Simulation summary

PBE gives RuSbAs (Pmn21, no. 31) (+2% biaxial strain in the (010) plane, other dimensions held) an average nearest-neighbour interatomic distance of 2.558 Å, a shortest As–X distance (X in the first shell) of 2.504 Å and a first-shell As bond distance (max.) of 2.764 Å. SevenNet-0 (machine-learned potential) gives WTi2VO8 (C222, no. 21) (remark: doubtful: it relaxed to a cell whose proportions differ from the given one's by over 8%) a Hill shear modulus of 34.05 GPa, a Young's modulus E in the Hill approximation of 95.22 GPa, a Poisson's ratio (Voigt–Reuss–Hill average) of 0.398, a v_L (polycrystal) of 6.247 km/s, a polycrystalline shear wave velocity of 2.568 km/s and a Θ_D (elastic) of 375.0 K. MACE-MPA-0 (machine-learned potential) gives KGeAsCl2 (P-6m2, no. 187) (at 3 GPa) an average volume per atom of 27.2 Å^3/atom. PW91 predicts that In2AlAsBi2 (P3m1, no. 156) (at 2 GPa) has a DOS within ~0.2 eV of E_F of 0.065 states/eV per atom.